{"formula": "Tl₃Bi₃TiS₈", "sg": "R3̄m", "xc": "r²SCAN+rVV10", "Ti 3d PDOS per atom integrated over occupied states": 2.5, "band center ε_3d − E_VBM of occupied Ti states [eV]": -2.51, "S 3p PDOS per atom integrated over occupied states": 4.7, "band center ε_3p − E_VBM of occupied S states [eV]": -2.46}
{"formula": "Bi3PdO7", "sg": "C2221", "xc": "r²SCAN", "Bi 6s PDOS per atom integrated over occupied states": 1.7, "centroid of the occupied Bi 6s PDOS (EF = 0) [eV]": -8.96, "Bi 6p PDOS per atom integrated over occupied states": 1.2, "centroid of the occupied Bi 6p PDOS (EF = 0) [eV]": -4.54, "Pd 4d PDOS per atom integrated over occupied states": 7.9, "centroid of the occupied Pd 4d PDOS (EF = 0) [eV]": -4.32}